ordered Ge1.5Sn1.5N4 in #166, +1% equibiaxial strain in (11-20) | HSE06@PBE | calculated smallest direct gap: 1.495 eV